Q: What does GGA-PBEsol give for rock-salt TiN?
A: The compression modulus is 302 GPa.
As measured, it has a bulk modulus of 270 GPa (polycrystal, 298 K).

Q: What does r²SCAN+rVV10 give for CuHg3AlO5 in P1?
A: The volume is 14 A^3/atom.